First-principles data

formula & space group & system & functional & remark & result \\
\hline
β-gallia & - & Zr_Ga-O_i pair, charge 0, spin 1/2, on the Ga site with 6 O at a mean 2.00 Å, about C1 symmetry, nucleus: Ga with 4 O at 1.83 to 1.89 Å, 2.38 Å from the atom with the most spin & HSE06 hybrid DFT & this charge is never the stable one & nuclear quadrupole coupling constant (NQCC) of gallium-69 27.3 MHz; EFG asymmetry parameter η 0.30; local spin population from Voronoi analysis -0.006 electrons; integrated s spin density inside the atomic PAW sphere -0.002 electrons; p-projected spin magnetization within the atom's PAW sphere -0.004 electrons \\
wurtzite GaN & P63mc & interstitial Mo, charge +2, spin 1, about Cs symmetry, nucleus: Ga with 3 N at 1.81 to 2.07 Å, 1 Mo at 2.31 Å and 1 Ga at 2.73 Å, 2.31 Å from the atom with the most spin & HSE06 hybrid DFT & - & nuclear quadrupole coupling constant (NQCC) of gallium-69 -84.8 MHz; EFG asymmetry parameter η 0.35; local spin population from Voronoi analysis -0.003 electrons; integrated s spin density inside the atomic PAW sphere -0.011 electrons; p-projected spin magnetization within the atom's PAW sphere -0.008 electrons; atomic d spin population ρd (PAW sphere) 0.005 electrons \\